Calculated properties

a-Ga-Zn-O (cation ratio Ga:Zn = 1:2), Zn atom (with a share of the trapped electrons; neighbours O at 1.90, 1.99 and 2.29 Å; nearest metal Zn at 2.40 Å; 1.69 Å from the defect) at an O vacancy (charge 0; the missing O was bonded to 1 Ga and 3 Zn; nearest metals Zn at 1.7 Å, Zn at 1.8 Å, Zn at 1.9 Å, Ga at 3.0 Å and Zn at 3.2 Å) by LAK ΔSCF on r²SCAN geometries (remark: not checked against measurements; a learned potential made the glass; includes a lasting rearrangement of the glass) -> core-level Zn 2p binding-energy shift (relative to its element's mean in the defect-free film) -0.07 eV
ZnEt2 adsorbed on bare α-Al2O3(1-102), 0.82 intact molecules per nm² by r²SCAN+rVV10 -> net Bader charge on the adsorbate -0.08 e, vacuum level shift on adsorption -0.31 eV
an O vacancy near the interface of amorphous HfO2 on amorphous Al2O3, 1.9 Å into the amorphous Al2O3 from interface 1, at a site bonded to 3 Al by r2SCAN (remark: one site in one model; not converged with the cell's size; a lower structure may be missing; the same calculation in HSE06 missed its lab check) -> transition level above valence band of amorphous HfO2 (+2/0) 3.12 eV
α-cristobalite SiO2(101) at a surface fluorine coverage of 4.9 nm⁻², C atom (bonded to 2 H, N and C; C-N 1.46 Å, C-C 1.53 Å; one of 3 alike) of intact adsorbed Hf(NEtMe)4, adsorbate coverage of 0.61 per nm² by r²SCAN on r²SCAN+rVV10 geometries -> Bader charge of C (ground state) 0.41 e, Bader charge of C (with the core hole, counting its charge) -0.74 e, adsorbate's gain of Bader electrons with the core hole (which overstates the charge transfer) 0.07
H-adatom-decorated Zr_Mo in isolated 1L 2H-MoSe2 by r²SCAN+rVV10 (remark: the same atoms are lower as another defect; not checked against measurements) -> binding energy (positive if they attract) (between neutral defects) 1.34 eV
bare cubic TaN(100), recoil ejection of N from the surface, kick 50° from the outward normal at a random open azimuth to the N atom, which has 5 N-Ta bonds to the surface and is outermost, 0.77 nm² cell at 0 K, one trajectory after a recoil of 11.22 eV by r²SCAN molecular dynamics -> magnetic moment within the N's atomic spheres (at 74.46 fs) 1.81 μB
HfO2 (Pca21), Sc on Hf's site next to Ti on Hf's site, charge 0, spin 1/2, about C1 symmetry, nucleus: Sc with 7 O at 2.05 to 2.38 Å, part of the defect, 2.38 Å from the atom with the most spin by PBEsol on HSE06 geometries (remark: not checked against measurements; a lower, rearranged state exists; the electron may be partly the host's own) -> quadrupole coupling eQVzz/h of ⁴⁵Sc -22.7 MHz
adsorbed RuF5 on Al-terminated RuAl(100) carrying 22.3 pre-adsorbed Ru per nm², A = 1.07 nm² by rev-vdW-DF2 (remark: this method missed its lab check on clean surfaces; the layer rearranges into a lower form than its reference; an adsorbed state may be short-lived; it may split as it lands; the layer has a lower arrangement that the search missed; the layer is metastable) -> adsorption energy (negative if bound) -6.19 eV, change in adsorption energy from the clean surface (positive if weaker) 2.73 eV